Computed values

Task: estimate the r2SCAN+rVV10 result for the ligand transfer F* + SiCl4 → Cl* + SiFCl3, which hands Cl to a top Ti atom (originally bonded to 4 O and 2 F) on fluorinated anatase TiO₂(101), with 10.3 F per nm² (1.16 nm² cell) (remark: not checked against measurements).
Answer: energy of adsorption before the reaction step (negative if bound) -0.36 eV, reaction energy ΔE = E(separated products) − E(separated reactants) -0.33 eV, energy of reaction from the isolated reactants to the adsorbed products, without desorption -0.70 eV and E_des(product) 0.37 eV

Q: What does ωB97X-D3(BJ) give for the transition state of the gas-phase reaction HfCpCl3 + C6H5OH → Hf(OC6H5)CpCl2 + HCl (singlet path; second reactant: a molecular model of a phenolic hydroxyl; surface modeled: an oxidised carbon mask, or a resist)?
A: The length of the breaking Hf–Cl bond is 2.95 Å, the MBO(Hf–Cl) for the breaking bond is 0.35, the length of the breaking H–O bond is 1.47 Å, the MBO(H–O) for the breaking bond is 0.16, the r(Hf–O) for the bond being formed is 2.05 Å and the Mayer bond order of the incipient Hf···O bond is 0.74.

Task: estimate the r2SCAN+rVV10 result for the ligand transfer F* + SiHCl(CH3)2 → Cl* + SiHF(CH3)2, which hands Cl to a top Hf atom (originally bonded to 5 F and 3 O) on surface-fluorinated monoclinic HfO₂(1̄11) (F coverage: 18.3 atoms/nm²) (1.31 nm² cell) (remark: the starting site has a lower form; the surface is metastable, as it has a lower form).
Answer: Cl-Hf separation at the saddle point (bond formed in the reaction) 2.64 Å, Si-F separation at the saddle point (bond formed in the reaction) 2.04 Å, silicon-chlorine distance in the transition-state geometry, for the bond that breaks 2.67 Å, F–Hf distance at the saddle point, shorter of two bonds broken by the reaction 2.27 Å, r‡(F-Hf), longer of two cleaved bonds 2.35 Å and lower bound on the magnitude of the transition-state imaginary frequency 162 cm⁻¹

Task: estimate the ωB97M-V//ωB97X-D3(BJ) result for the gas-phase dissociation Mo(C6H6)(CO)⁺ → Mo(CO)⁺ + C6H6 (remark: not checked against measurements).
Answer: energy of dissociation at 0 K 2.54 eV